Calculated properties

We ran r2SCAN+rVV10 on the reaction Si-C + HCl → Si-Cl + H-C of one molecule with one Si-C bond in SiOCN (amorphous, 11 at% H, model formula Si$_{40}$O$_{40}$N$_{18}$C$_{10}$H$_{14}$) (at one 1.98 Å bond picked for a low product, with the attacked Si bonded to 2 O, 1 N and 1 C, and the leaving C to 2 H and 2 Si at angles of 97°, 109° and 140° to the bond) (remark: the glass is a bond-switching model; other bonds change too) and found that its ZPE(TS) − ZPE(free gas) − ZPE(empty glass) is -0.02 eV.

When the reaction Ge-O + HCl → Ge-Cl + H-O of one molecule with one Ge-O bond in vitreous GeO$_{2}$ (for cleavage of one 1.75 Å bond selected for a low transition-state energy, where the attacked Ge has 4 O neighbors and the departing O has 2 Ge neighbors, with an Ge–O–Ge angle of 128°) is calculated with r2SCAN+rVV10 (remark: a learned potential made the glass; other bonds change too; the highest of 2 saddles; rough, as the saddle's unstable mode wasn't resolved; a higher saddle may lie on the way), the ZPE(TS) − ZPE(free gas) − ZPE(empty glass) is 0.13 eV.

We ran r2SCAN+rVV10 on the etch step (*O)3SiF + HCl(g) + NH3(g) → (*O)2SiClF + *OH + NH3(g) (HCl breaking the Si-O back bond, with NH3 as the proton's relay) on amorphous SiO2 with 4.1 OH per nm² (at the Si that starts bonded to F at 1.58, O at 1.60, O at 1.61 and O at 1.63 Å, whose 1.63 Å bond breaks, 1.45 nm² cell) (remark: one patch of a glass that a learned potential made; one site of one small amorphous model; the reference surface relaxed to a lower form; the saddle covers only a later part of the step; the surface is metastable, as it has a lower form) and found that its ZPE correction to the transition-state energy relative to the separated reactants is 0.13 eV.

When the etch step I(g) → I (on its neighbour Ge), with the surface's Ge-Ge parted (the first reaction of I• near the Ge-Ge back bond of (*Ge)GeI3; once the site has reacted with 2 HI) on Ge(111) covered by 1 ML H (one per top Ge atom) (in-plane supercell area: 1.25 nm2) is calculated with r2SCAN+rVV10 (remark: its electronic state is in doubt; without the halogen atom's spin-orbit coupling), the zero-point energy correction to the transition-state energy, relative to the separated reactants is 0.00 eV and the ZPVE correction to ΔE$_{rxn}$ (product relative to separated reactants) is 0.01 eV.